{"compound": "vacant Si site near the interface of SiO2 on 4H-SiC(1-100)", "system": "4-fold C-coordinated site in 4H-SiC, 3.8 Å away from interface 2", "method": "HISS", "remark": "one site in one model; the defect moves or rebonds away from this site; the same calculation in HSE06 missed its lab check", "position of the +2/+1 charge transition level relative to the valence-band maximum of 4H-SiC [eV]": 1.38, "position of the +1/0 charge transition level relative to the valence-band maximum of 4H-SiC [eV]": 2.19, "position of the 0/-2 charge transition level relative to the valence-band maximum of 4H-SiC [eV]": 2.65}